La4N2S3 [C2/m] by r²SCAN+rVV10 → S 3p PDOS per atom integrated over occupied states 4.7, centroid of the occupied S 3p PDOS (E_VBM = 0) -2.04 eV
VMn4Co10Ga5 [R-3m] by r2SCAN meta-GGA → Ga 4s PDOS per atom integrated over occupied states 1.2, centroid of the occupied Ga 4s PDOS (EF = 0) -7.62 eV, Ga 4p PDOS per atom integrated over occupied states 2.8, centroid of the occupied Ga 4p PDOS (EF = 0) -3.77 eV
Ir5 La2 Zn5 [Pmmm, #47] by r2SCAN meta-GGA → Zn 3d PDOS per atom integrated over occupied states 9.9, centroid of the occupied Zn 3d PDOS (EF = 0) -7.43 eV
Pd2CuGa8 [C2/m] by r2SCAN meta-GGA → Ga 4p PDOS per atom integrated over occupied states 2.0, centroid of the occupied Ga 4p PDOS (EF = 0) -4.13 eV
Sc4PdPt2Zn [R-3m] by r2SCAN meta-GGA → Sc 3d PDOS per atom integrated over occupied states 1.9, centroid of the occupied Sc 3d PDOS (EF = 0) -2.56 eV, Pd 4d PDOS per atom integrated over occupied states 9.3, centroid of the occupied Pd 4d PDOS (EF = 0) -3.66 eV, Pt 5d PDOS per atom integrated over occupied states 9.0, centroid of the occupied Pt 5d PDOS (EF = 0) -3.89 eV
Al4 Sn1 Te7 [Pmn2₁, #31] by r²SCAN+rVV10 → Al 3p PDOS per atom integrated over occupied states 1.8, Sn 5s PDOS per atom integrated over occupied states 1.9, centroid of the occupied Sn 5s PDOS (E_VBM = 0) -5.94 eV, Sn 5p PDOS per atom integrated over occupied states 1.9, Te 5s PDOS per atom integrated over occupied states 1.7, centroid of the occupied Te 5s PDOS (E_VBM = 0) -10.89 eV
Ti4BC2 [Cmcm] by r2SCAN meta-GGA → Ti 3d PDOS per atom integrated over occupied states 2.8, centroid of the occupied Ti 3d PDOS (EF = 0) -2.31 eV, B 2p PDOS per atom integrated over occupied states 2.7, centroid of the occupied B 2p PDOS (EF = 0) -2.14 eV, C 2p PDOS per atom integrated over occupied states 3.4, centroid of the occupied C 2p PDOS (EF = 0) -3.29 eV
Au1 Bi1 Sn2 [Cmcm, #63] by r²SCAN+rVV10 → Bi 6s PDOS per atom integrated over occupied states 1.8, centroid of the occupied Bi 6s PDOS (EF = 0) -10.90 eV, Bi 6p PDOS per atom integrated over occupied states 3.1, centroid of the occupied Bi 6p PDOS (EF = 0) -2.63 eV